At the DFT (r2SCAN) level, the Zr-Mn compound Zr₃Mn [Cmcm] shows a mean atomic volume of 21.3 Å³/atom.